Simulation summary

Compound	Space group	Case	Theory	Direction-averaged hole mass m_h (harmonic mean) [m_e]
C7H4NiO2S7	C2/c	under an applied pressure of 4 GPa	vdW-DF-cx	2.262